r2SCAN-L gives Al12CoNi2 (C2/m, no. 12) (remark: doubtful: it includes the strain energy of another functional's geometry) an alloy formation enthalpy from the Cmmm parent compounds Al4Co and Al4Ni of 49.44 meV per atom.